Simulation summary

| formula | symmetry | theory | remark | calculated electronic band gap [eV] |
|---|---|---|---|---|
| RbSrI2Cl | P4/mmm, tetragonal | HSE06 | - | 4.58 |
| Ca4AsNSe | I4mm, tetragonal | HSE06 | - | 1.80 |
| molybdenum tris(metaphosphate) | Cc, monoclinic | HSE06 | - | 4.13 |
| Li4MnNbW2O12 | P1, triclinic | HSE06 | - | 2.13 |
| K3Pr3ZrS8 | R-3m | HSE06 | 4f levels left out | 2.70 |
| Tl3TbBi2S6 | C2/m | r2SCAN+rVV10 | 4f levels left out | 1.19 |
| Li4CuZnGa2 | P-4m2 | r²SCAN | - | 0.00 |
| Na2HgGaF8 | Cmmm, orthorhombic | HSE06 | - | 1.90 |
| La4SiO8 | Pnma | HSE06 | - | 5.70 |
| ordered Mg0.5Zn0.5InF3 | Fm-3m, cubic | HSE06 | - | 3.61 |
| KNaHgTe2 | I-4m2, tetragonal | HSE06 | - | 0.89 |
| ordered KHg0.5Zn0.5Br3 | R3, rhombohedral | HSE06 | - | 3.23 |
| SrNb8O14 | Pbam, orthorhombic | HSE06 | - | 0.92 |
| CuPtSbO6 | P-31c, trigonal | HSE06 | - | 0.26 |
| LaPuO2Br2 | P4mm, tetragonal | HSE06 | - | 2.65 |
| CsCaPmCl6 | P-31c, trigonal | r2SCAN+rVV10 | 4f levels left out | 5.84 |